Simulation summary

We ran HSE on La,Ga-codoped t-ZrO2 (P42/nmc) with 3.12% La and 3.12% Ga on the cation sublattice and 1.56% of O sites vacant for charge compensation (relaxed lattice parameters and positions (zero stress), one Zr30LaGaO63 SQS, no configurational averaging) (remark: not checked against measurements; the tetragonal cell is distorted, and is tetragonal only on average) and found that its calculated band-gap energy (counting any defect levels) is 5.59 eV.